Relaxed structures from a DFT study of the reaction MoCl5 → MoCl4* + Cl* (dissociative adsorption) on bare Cu(100)

They can include metastable forms and reference structures, such as a clean host or a free molecule. Learned potentials proposed many of the starting structures, and made any amorphous part.

A slab (Cl5Cu64Mo, net moment 2.9 μB), relaxed in r2SCAN+rVV10 with the first 32 atoms held:
70
Lattice="10.07 0 0 0 10.07 0 0 0 25" pbc="T T F"
Cu 1.259 1.259 6
Cu 3.776 1.259 6
Cu 6.294 1.259 6
Cu 8.811 1.259 6
Cu 1.259 3.776 6
Cu 3.776 3.776 6
Cu 6.294 3.776 6
Cu 8.811 3.776 6
Cu 1.259 6.294 6
Cu 3.776 6.294 6
Cu 6.294 6.294 6
Cu 8.811 6.294 6
Cu 1.259 8.811 6
Cu 3.776 8.811 6
Cu 6.294 8.811 6
Cu 8.811 8.811 6
Cu 0 0 7.78
Cu 2.518 0 7.78
Cu 5.035 0 7.78
Cu 7.552 0 7.78
Cu 0 2.518 7.78
Cu 2.518 2.518 7.78
Cu 5.035 2.518 7.78
Cu 7.552 2.518 7.78
Cu 0 5.035 7.78
Cu 2.518 5.035 7.78
Cu 5.035 5.035 7.78
Cu 7.552 5.035 7.78
Cu 0 7.552 7.78
Cu 2.518 7.552 7.78
Cu 5.035 7.552 7.78
Cu 7.552 7.552 7.78
Cu 1.261 1.26 9.572
Cu 3.773 1.264 9.573
Cu 6.275 1.266 9.577
Cu 8.817 1.263 9.574
Cu 1.258 3.777 9.619
Cu 3.776 3.779 9.571
Cu 6.292 3.775 9.596
Cu 8.813 3.773 9.573
Cu 1.255 6.292 9.572
Cu 3.772 6.29 9.572
Cu 6.311 6.287 9.576
Cu 8.816 6.289 9.573
Cu 1.259 8.811 9.596
Cu 3.77 8.793 9.576
Cu 6.294 8.812 9.551
Cu 8.819 8.829 9.577
Cu 2.509 2.495 11.337
Cu 7.515 2.5 11.292
Cu 10.047 2.525 11.344
Cu 2.54 5.028 11.337
Cu 0.006 5.058 11.344
Cu 5.073 5.054 11.292
Cu 5.052 7.563 11.29
Cu 7.543 7.568 11.29
Cu 10.052 7.59 11.293
Cu 2.536 10.031 11.291
Cu 5.045 10.053 11.29
Cu 7.537 10.06 11.29
Cu 0.005 0.001 11.371
Cu 5.033 2.522 11.375
Cu 7.553 5.031 11.366
Cu 2.514 7.551 11.371
Cl 10 1.672 13.48
Cl 3.389 2.43 13.466
Mo 1.278 3.776 13.543
Cl 9.251 5.124 13.488
Cl 2.625 5.88 13.473
Cl 1.296 3.768 15.849

A slab (Cl5Cu64Mo, net moment 3 μB), relaxed in r2SCAN+rVV10 with the first 32 atoms held:
70
Lattice="10.07 0 0 0 10.07 0 0 0 25" pbc="T T F"
Cu 1.259 1.259 6
Cu 3.776 1.259 6
Cu 6.294 1.259 6
Cu 8.811 1.259 6
Cu 1.259 3.776 6
Cu 3.776 3.776 6
Cu 6.294 3.776 6
Cu 8.811 3.776 6
Cu 1.259 6.294 6
Cu 3.776 6.294 6
Cu 6.294 6.294 6
Cu 8.811 6.294 6
Cu 1.259 8.811 6
Cu 3.776 8.811 6
Cu 6.294 8.811 6
Cu 8.811 8.811 6
Cu 0 0 7.78
Cu 2.518 0 7.78
Cu 5.035 0 7.78
Cu 7.552 0 7.78
Cu 0 2.518 7.78
Cu 2.518 2.518 7.78
Cu 5.035 2.518 7.78
Cu 7.552 2.518 7.78
Cu 0 5.035 7.78
Cu 2.518 5.035 7.78
Cu 5.035 5.035 7.78
Cu 7.552 5.035 7.78
Cu 0 7.552 7.78
Cu 2.518 7.552 7.78
Cu 5.035 7.552 7.78
Cu 7.552 7.552 7.78
Cu 1.246 1.252 9.571
Cu 3.789 1.252 9.571
Cu 6.275 1.27 9.582
Cu 8.83 1.27 9.582
Cu 1.245 3.776 9.577
Cu 3.79 3.777 9.577
Cu 6.288 3.776 9.572
Cu 8.817 3.776 9.572
Cu 1.246 6.3 9.571
Cu 3.789 6.3 9.572
Cu 6.275 6.282 9.581
Cu 8.83 6.282 9.582
Cu 1.287 8.811 9.612
Cu 3.748 8.811 9.612
Cu 6.294 8.811 9.558
Cu 8.811 8.811 9.558
Cu 2.517 2.513 11.25
Cu 7.553 2.499 11.275
Cu 2.517 5.04 11.251
Cu 7.553 5.054 11.275
Cu 5.061 7.572 11.299
Cu 7.553 7.556 11.297
Cu 10.044 7.572 11.3
Cu 5.061 10.05 11.3
Cu 7.553 10.066 11.297
Cu 10.044 10.05 11.3
Cu 2.517 0.003 11.401
Cu 5.065 2.495 11.39
Cu 10.041 2.495 11.39
Cu 5.065 5.058 11.39
Cu 10.04 5.057 11.39
Cu 2.518 7.55 11.401
Cl 0.029 3.775 13.417
Cl 5.006 3.776 13.417
Cl 2.521 1.276 13.453
Cl 2.519 6.271 13.452
Mo 2.518 3.774 13.584
Cl 2.522 3.771 15.899

A slab (Cl5Cu64Mo, net moment 3 μB), relaxed in r2SCAN+rVV10 with the first 32 atoms held:
70
Lattice="10.07 0 0 0 10.07 0 0 0 25" pbc="T T F"
Cu 1.259 1.259 6
Cu 3.776 1.259 6
Cu 6.294 1.259 6
Cu 8.811 1.259 6
Cu 1.259 3.776 6
Cu 3.776 3.776 6
Cu 6.294 3.776 6
Cu 8.811 3.776 6
Cu 1.259 6.294 6
Cu 3.776 6.294 6
Cu 6.294 6.294 6
Cu 8.811 6.294 6
Cu 1.259 8.811 6
Cu 3.776 8.811 6
Cu 6.294 8.811 6
Cu 8.811 8.811 6
Cu 0 0 7.78
Cu 2.518 0 7.78
Cu 5.035 0 7.78
Cu 7.552 0 7.78
Cu 0 2.518 7.78
Cu 2.518 2.518 7.78
Cu 5.035 2.518 7.78
Cu 7.552 2.518 7.78
Cu 0 5.035 7.78
Cu 2.518 5.035 7.78
Cu 5.035 5.035 7.78
Cu 7.552 5.035 7.78
Cu 0 7.552 7.78
Cu 2.518 7.552 7.78
Cu 5.035 7.552 7.78
Cu 7.552 7.552 7.78
Cu 1.214 1.224 9.539
Cu 3.811 1.214 9.539
Cu 1.224 3.822 9.539
Cu 3.822 3.811 9.538
Cu 6.293 1.259 9.582
Cu 8.833 1.262 9.61
Cu 6.272 3.772 9.61
Cu 8.812 3.776 9.581
Cu 1.262 6.272 9.61
Cu 3.776 6.293 9.581
Cu 6.275 6.283 9.585
Cu 8.822 6.274 9.585
Cu 1.259 8.812 9.582
Cu 3.772 8.833 9.61
Cu 6.283 8.83 9.585
Cu 8.83 8.822 9.585
Cu 2.518 2.518 11.019
Cu 7.553 2.517 11.292
Cu 7.532 5.046 11.302
Cu 10.059 7.531 11.302
Cu 2.518 7.553 11.292
Cu 5.045 7.572 11.302
Cu 7.552 7.553 11.3
Cu 7.572 10.059 11.302
Cu 2.525 0.02 11.373
Cu 0.021 2.508 11.373
Cu 5.017 2.526 11.373
Cu 2.509 5.017 11.373
Cu 5.051 5.066 11.41
Cu 10.038 5.051 11.412
Cu 10.053 10.038 11.413
Cu 5.066 10.053 11.413
Cl 1.412 0.258 13.431
Cl 4.768 1.415 13.43
Cl 0.258 3.614 13.433
Cl 3.612 4.769 13.431
Mo 2.511 2.514 13.53
Cl 2.517 2.515 15.85

A slab (Cl5Cu64Mo, net moment 2.9 μB), relaxed in r2SCAN+rVV10 with the first 32 atoms held:
70
Lattice="10.07 0 0 0 10.07 0 0 0 25" pbc="T T F"
Cu 1.259 1.259 6
Cu 3.776 1.259 6
Cu 6.294 1.259 6
Cu 8.811 1.259 6
Cu 1.259 3.776 6
Cu 3.776 3.776 6
Cu 6.294 3.776 6
Cu 8.811 3.776 6
Cu 1.259 6.294 6
Cu 3.776 6.294 6
Cu 6.294 6.294 6
Cu 8.811 6.294 6
Cu 1.259 8.811 6
Cu 3.776 8.811 6
Cu 6.294 8.811 6
Cu 8.811 8.811 6
Cu 0 0 7.78
Cu 2.518 0 7.78
Cu 5.035 0 7.78
Cu 7.552 0 7.78
Cu 0 2.518 7.78
Cu 2.518 2.518 7.78
Cu 5.035 2.518 7.78
Cu 7.552 2.518 7.78
Cu 0 5.035 7.78
Cu 2.518 5.035 7.78
Cu 5.035 5.035 7.78
Cu 7.552 5.035 7.78
Cu 0 7.552 7.78
Cu 2.518 7.552 7.78
Cu 5.035 7.552 7.78
Cu 7.552 7.552 7.78
Cu 1.251 1.251 9.545
Cu 8.8 8.8 9.55
Cu 3.784 1.253 9.561
Cu 6.282 1.264 9.575
Cu 8.812 1.257 9.565
Cu 1.252 3.784 9.56
Cu 3.795 3.795 9.616
Cu 6.286 3.784 9.586
Cu 8.838 3.778 9.602
Cu 1.264 6.282 9.575
Cu 3.784 6.286 9.586
Cu 6.282 6.282 9.589
Cu 8.824 6.276 9.585
Cu 1.258 8.812 9.566
Cu 3.778 8.839 9.603
Cu 6.276 8.823 9.584
Cu 2.521 2.522 11.237
Cu 7.578 2.515 11.289
Cu 10.051 2.481 11.34
Cu 7.582 5.033 11.313
Cu 2.515 7.578 11.288
Cu 5.033 7.582 11.313
Cu 7.553 7.553 11.294
Cu 10.06 7.558 11.287
Cu 10.026 10.026 11.282
Cu 2.481 10.051 11.344
Cu 7.558 10.059 11.287
Cu 5.032 0.003 11.389
Cu 5.052 2.54 11.352
Cu 0.003 5.031 11.391
Cu 2.541 5.052 11.353
Cu 5.064 5.064 11.439
Cl 1.671 1.654 13.247
Cl 5.153 1.624 13.465
Cl 1.614 5.141 13.464
Mo 3.458 3.456 13.575
Cl 5.164 5.172 13.712
Cl 3.228 3.229 15.859

A slab (Cl5Cu64Mo, net moment 3.1 μB), relaxed in r2SCAN+rVV10 with the first 32 atoms held:
70
Lattice="10.07 0 0 0 10.07 0 0 0 25" pbc="T T F"
Cu 1.259 1.259 6
Cu 3.776 1.259 6
Cu 6.294 1.259 6
Cu 8.811 1.259 6
Cu 1.259 3.776 6
Cu 3.776 3.776 6
Cu 6.294 3.776 6
Cu 8.811 3.776 6
Cu 1.259 6.294 6
Cu 3.776 6.294 6
Cu 6.294 6.294 6
Cu 8.811 6.294 6
Cu 1.259 8.811 6
Cu 3.776 8.811 6
Cu 6.294 8.811 6
Cu 8.811 8.811 6
Cu 0 0 7.78
Cu 2.518 0 7.78
Cu 5.035 0 7.78
Cu 7.552 0 7.78
Cu 0 2.518 7.78
Cu 2.518 2.518 7.78
Cu 5.035 2.518 7.78
Cu 7.552 2.518 7.78
Cu 0 5.035 7.78
Cu 2.518 5.035 7.78
Cu 5.035 5.035 7.78
Cu 7.552 5.035 7.78
Cu 0 7.552 7.78
Cu 2.518 7.552 7.78
Cu 5.035 7.552 7.78
Cu 7.552 7.552 7.78
Cu 6.294 8.812 9.537
Cu 1.259 1.268 9.574
Cu 3.782 1.28 9.587
Cu 6.294 1.274 9.576
Cu 8.806 1.28 9.587
Cu 1.259 3.776 9.627
Cu 3.777 3.776 9.59
Cu 6.294 3.776 9.553
Cu 8.811 3.776 9.591
Cu 1.259 6.285 9.573
Cu 3.782 6.273 9.586
Cu 6.294 6.279 9.576
Cu 8.806 6.273 9.586
Cu 1.259 8.811 9.582
Cu 3.769 8.811 9.558
Cu 8.818 8.811 9.558
Cu 2.524 7.576 11.308
Cu 5.048 7.579 11.277
Cu 7.539 7.579 11.277
Cu 10.064 7.576 11.308
Cu 2.524 10.046 11.306
Cu 5.048 10.044 11.277
Cu 7.54 10.044 11.277
Cu 10.064 10.046 11.307
Cu 2.526 2.493 11.368
Cu 5.031 2.48 11.363
Cu 7.556 2.48 11.363
Cu 10.061 2.494 11.369
Cu 2.526 5.058 11.365
Cu 5.031 5.073 11.362
Cu 7.557 5.073 11.362
Cu 10.062 5.059 11.366
Cl 6.296 3.777 12.978
Mo 1.26 3.782 13.469
Cl 2.977 2.046 13.611
Cl 9.617 2.044 13.613
Cl 2.976 5.523 13.606
Cl 9.616 5.523 13.608

A slab (Cl5Cu64Mo, net moment 3.2 μB), relaxed in r2SCAN+rVV10 with the first 32 atoms held:
70
Lattice="10.07 0 0 0 10.07 0 0 0 25" pbc="T T F"
Cu 1.259 1.259 6
Cu 3.776 1.259 6
Cu 6.294 1.259 6
Cu 8.811 1.259 6
Cu 1.259 3.776 6
Cu 3.776 3.776 6
Cu 6.294 3.776 6
Cu 8.811 3.776 6
Cu 1.259 6.294 6
Cu 3.776 6.294 6
Cu 6.294 6.294 6
Cu 8.811 6.294 6
Cu 1.259 8.811 6
Cu 3.776 8.811 6
Cu 6.294 8.811 6
Cu 8.811 8.811 6
Cu 0 0 7.78
Cu 2.518 0 7.78
Cu 5.035 0 7.78
Cu 7.552 0 7.78
Cu 0 2.518 7.78
Cu 2.518 2.518 7.78
Cu 5.035 2.518 7.78
Cu 7.552 2.518 7.78
Cu 0 5.035 7.78
Cu 2.518 5.035 7.78
Cu 5.035 5.035 7.78
Cu 7.552 5.035 7.78
Cu 0 7.552 7.78
Cu 2.518 7.552 7.78
Cu 5.035 7.552 7.78
Cu 7.552 7.552 7.78
Cu 8.815 6.294 9.546
Cu 1.255 1.259 9.634
Cu 3.752 1.259 9.575
Cu 6.301 1.259 9.567
Cu 8.816 1.259 9.582
Cu 1.274 3.775 9.595
Cu 3.766 3.781 9.589
Cu 6.282 3.789 9.582
Cu 8.819 3.763 9.559
Cu 1.281 6.294 9.583
Cu 3.78 6.294 9.551
Cu 6.279 6.294 9.562
Cu 1.274 8.812 9.595
Cu 3.766 8.807 9.589
Cu 6.282 8.799 9.582
Cu 8.819 8.825 9.559
Cu 5.053 0.02 11.294
Cu 5.053 2.498 11.294
Cu 7.519 2.524 11.317
Cu 5.085 5 11.349
Cu 7.569 5.051 11.27
Cu 10.059 5.065 11.292
Cu 7.569 7.537 11.27
Cu 10.059 7.522 11.292
Cu 5.085 7.588 11.349
Cu 7.519 10.063 11.318
Cu 2.54 2.528 11.391
Cu 10.042 2.544 11.351
Cu 2.492 5.037 11.366
Cu 2.492 7.55 11.366
Cu 10.042 10.043 11.352
Cu 2.54 10.059 11.391
Cl 3.92 6.295 12.977
Mo 1.121 1.257 13.483
Cl 2.835 2.975 13.65
Cl 9.446 2.985 13.565
Cl 9.443 9.608 13.567
Cl 2.835 9.613 13.651

A slab (Cl5Cu64Mo, net moment 3.1 μB), relaxed in r2SCAN+rVV10 with the first 32 atoms held:
70
Lattice="10.07 0 0 0 10.07 0 0 0 25" pbc="T T F"
Cu 1.259 1.259 6
Cu 3.776 1.259 6
Cu 6.294 1.259 6
Cu 8.811 1.259 6
Cu 1.259 3.776 6
Cu 3.776 3.776 6
Cu 6.294 3.776 6
Cu 8.811 3.776 6
Cu 1.259 6.294 6
Cu 3.776 6.294 6
Cu 6.294 6.294 6
Cu 8.811 6.294 6
Cu 1.259 8.811 6
Cu 3.776 8.811 6
Cu 6.294 8.811 6
Cu 8.811 8.811 6
Cu 0 0 7.78
Cu 2.518 0 7.78
Cu 5.035 0 7.78
Cu 7.552 0 7.78
Cu 0 2.518 7.78
Cu 2.518 2.518 7.78
Cu 5.035 2.518 7.78
Cu 7.552 2.518 7.78
Cu 0 5.035 7.78
Cu 2.518 5.035 7.78
Cu 5.035 5.035 7.78
Cu 7.552 5.035 7.78
Cu 0 7.552 7.78
Cu 2.518 7.552 7.78
Cu 5.035 7.552 7.78
Cu 7.552 7.552 7.78
Cu 3.803 6.313 9.535
Cu 1.281 1.268 9.6
Cu 3.772 1.259 9.576
Cu 6.288 1.259 9.573
Cu 8.84 1.285 9.571
Cu 1.224 3.746 9.555
Cu 3.79 3.731 9.562
Cu 6.256 3.762 9.607
Cu 8.824 3.79 9.597
Cu 1.222 6.346 9.552
Cu 6.275 6.262 9.586
Cu 8.805 6.296 9.582
Cu 1.284 8.813 9.627
Cu 3.773 8.813 9.59
Cu 6.285 8.819 9.57
Cu 8.84 8.795 9.569
Cu 2.508 5.051 11.078
Cu 0.003 0.014 11.295
Cu 7.609 0.003 11.278
Cu 7.558 2.509 11.29
Cu 7.525 5.026 11.293
Cu 5.06 7.522 11.302
Cu 7.515 7.572 11.282
Cu 5.06 2.494 11.385
Cu 10.034 2.51 11.414
Cu 2.49 2.568 11.41
Cu 5 5.015 11.441
Cu 10.064 5.053 11.361
Cu 2.54 7.522 11.395
Cu 10.023 7.604 11.409
Cu 5.131 10 11.352
Cu 2.513 10.064 11.371
Cl 3.958 1.033 13.006
Cl 1.178 3.06 13.491
Mo 2.116 5.377 13.472
Cl 9.873 6.247 13.452
Cl 4.443 4.646 13.689
Cl 2.893 7.667 13.669

A slab (Cl5Cu64Mo, net moment 3.1 μB), relaxed in r2SCAN+rVV10 with the first 32 atoms held:
70
Lattice="10.07 0 0 0 10.07 0 0 0 25" pbc="T T F"
Cu 1.259 1.259 6
Cu 3.776 1.259 6
Cu 6.294 1.259 6
Cu 8.811 1.259 6
Cu 1.259 3.776 6
Cu 3.776 3.776 6
Cu 6.294 3.776 6
Cu 8.811 3.776 6
Cu 1.259 6.294 6
Cu 3.776 6.294 6
Cu 6.294 6.294 6
Cu 8.811 6.294 6
Cu 1.259 8.811 6
Cu 3.776 8.811 6
Cu 6.294 8.811 6
Cu 8.811 8.811 6
Cu 0 0 7.78
Cu 2.518 0 7.78
Cu 5.035 0 7.78
Cu 7.552 0 7.78
Cu 0 2.518 7.78
Cu 2.518 2.518 7.78
Cu 5.035 2.518 7.78
Cu 7.552 2.518 7.78
Cu 0 5.035 7.78
Cu 2.518 5.035 7.78
Cu 5.035 5.035 7.78
Cu 7.552 5.035 7.78
Cu 0 7.552 7.78
Cu 2.518 7.552 7.78
Cu 5.035 7.552 7.78
Cu 7.552 7.552 7.78
Cu 8.781 3.745 9.539
Cu 1.277 6.329 9.538
Cu 1.27 1.264 9.59
Cu 3.772 1.256 9.553
Cu 6.288 1.271 9.587
Cu 8.825 1.286 9.591
Cu 1.302 3.737 9.561
Cu 3.757 3.773 9.609
Cu 6.281 3.764 9.593
Cu 3.765 6.288 9.569
Cu 6.318 6.288 9.593
Cu 8.77 6.328 9.553
Cu 1.269 8.805 9.62
Cu 3.773 8.811 9.589
Cu 6.3 8.813 9.597
Cu 8.817 8.807 9.571
Cu 10.062 5.034 11.06
Cu 7.576 0.026 11.285
Cu 10.066 0.012 11.287
Cu 5.023 5.047 11.284
Cu 5.041 7.53 11.288
Cu 2.512 2.515 11.387
Cu 5.038 2.533 11.351
Cu 7.541 2.502 11.362
Cu 10.068 2.529 11.408
Cu 2.505 5.038 11.392
Cu 7.549 5.039 11.376
Cu 2.546 7.547 11.36
Cu 0.007 7.555 11.378
Cu 7.527 7.592 11.399
Cu 2.501 10.034 11.36
Cu 5.086 10.021 11.36
Cl 3.852 1.182 13.004
Mo 9.861 5.058 13.476
Cl 9.004 7.384 13.49
Cl 0.575 2.755 13.65
Cl 7.557 4.202 13.554
Cl 2.119 5.88 13.562
